Within optPBE-vdW, the neutral N self-interstitial in monoclinic ordered Sc0.5In0.375Al0.125N [Pm, no. 6] (32-site supercell, all Δμ = 0 relative to the elemental phases) (remark: doubtful: it includes the strain energy of another functional's geometry) is found to have an E_f of 3.26 eV. Within vdW-DF-cx, a neutral H interstitial in Co3Ni [P63/mmc] (24-atom cell, Co-rich) (remark: doubtful: it includes the strain energy of another functional's geometry) is found to have an E_f of -0.04 eV. Within r2SCAN, a neutral H interstitial in monoclinic LiAs [P2_1/c, no. 14] (32-atom supercell, Li-rich conditions) is found to have an E_f of 1.23 eV. Neutral Pt on the Al site (next to 1 Cu and 3 Pt) in monoclinic Al4CuPt [C2/m, no. 12] (36-site supercell, all Δμ = 0 relative to the elemental phases) was studied in SevenNet-l3i5 (machine-learned potential), where its E_f equals 0.17 eV.